Calculated properties

Within r²SCAN+rVV10, one CH4 molecule in organosilicate glass (SiCOH) with CH2 as a quarter of its bridges (modelled as Si32C16O48H32) (at one cell's lowest site, centred 2.9 Å from the nearest atom of the undisturbed glass, closest contact H to H 2.57 Å, at rest) (remark: the glass is a bond-switching model) is found to have a 7th highest harmonic vibrational wavenumber of the guest in the rigid glass of 1320 cm^-1, a 8th highest harmonic vibrational wavenumber of the guest in the rigid glass of 1310 cm^-1, a 9th highest harmonic vibrational wavenumber of the guest in the rigid glass of 1310 cm^-1 and a 10th highest harmonic vibrational wavenumber of the guest in the rigid glass of 150 cm^-1.